Simulation summary

SrTc4As2 in #65 was studied in r²SCAN, where its theoretical density equals 8.20 g/cm3, its ΔE vs. competing phases equals -14 meV per atom and its Fermi-level density of states equals 0.54 per eV per atom.
Cs2PdAg2 in #166 was studied in r²SCAN, where its theoretical density equals 4.53 g/cm3, its ΔE vs. competing phases equals 24 meV per atom, its cohesive energy equals 2.26 eV atom⁻¹ and its Fermi-level density of states equals 0.33 per eV per atom.
Within r²SCAN, MnGe2Se4 in R-3m is found to have a theoretical density of 5.44 g/cm3, a ΔE vs. competing phases of 57 meV per atom, a cohesive energy of 3.43 eV atom⁻¹ and a Fermi-level density of states of 0.25 per eV per atom.
Er3Au3Sb4 in I-43d was studied in r2SCAN+rVV10, where its theoretical density equals 11.20 g/cm3 and its ΔE vs. competing phases equals -53 meV per atom.
Within r²SCAN, Cu2Al2TeS3 in #5 is found to have a theoretical density of 4.14 g/cm3, a ΔE vs. competing phases of 46 meV per atom and a cohesive energy of 4.05 eV atom⁻¹.
Ta4W3Ru in #47 was studied in r²SCAN, where its theoretical density equals 17.33 g/cm3, its ΔE vs. competing phases equals 4 meV per atom, its cohesive energy equals 7.96 eV atom⁻¹ and its Fermi-level density of states equals 0.40 per eV per atom.
Within r²SCAN, monazite-type praseodymium vanadate is found to have a theoretical density of 5.21 g/cm3 and a ΔE vs. competing phases of 23 meV per atom. Experimentally, PrVO4 (I41/amd) has a density of 4820 kg/m³, or 4.82 g/cm³.
BiCd4O(BO3)3 in #8 was studied in r²SCAN, where its theoretical density equals 6.42 g/cm3, its ΔE vs. competing phases equals 3 meV per atom and its cohesive energy equals 4.84 eV atom⁻¹.
La4GeSbTe2 in #10 was studied in r2SCAN+rVV10, where its theoretical density equals 6.24 g/cm3, its ΔE vs. competing phases equals 5 meV per atom, its cohesive energy equals 5.22 eV atom⁻¹ and its Fermi-level density of states equals 0.29 per eV per atom.
Within r2SCAN+U, Ba2ZnSi2O7 in #15 is found to have a theoretical density of 4.72 g/cm3. In the lab, Ba2ZnSi2O7 (C2/c) shows a density of 4.75 g/cm³ (Eu-doped).
Within r²SCAN, Zr6N2H in #58 is found to have a theoretical density of 6.52 g/cm3, a ΔE vs. competing phases of 31 meV per atom, a cohesive energy of 6.12 eV atom⁻¹ and a Fermi-level density of states of 0.54 per eV per atom.
MnFeGa in P4/nmm was studied in r²SCAN, where its theoretical density equals 7.50 g/cm3, its ΔE vs. competing phases equals 57 meV per atom, its cohesive energy equals 3.69 eV atom⁻¹ and its Fermi-level density of states equals 0.35 per eV per atom.